Calculated properties

With DFT-PBEsol, we obtain for Pb2GeSiO8 (space group Cmm2) an energy of formation of -1.5 eV/atom.
With Stillinger-Weber (force field), we obtain for HgZnS2 (space group P3m1) (-2.4% biaxial strain in the (0001) plane) an energy relative to the unstrained cell of 10.45 meV/atom and a mean in-plane stress, positive in tension of -2.978 GPa.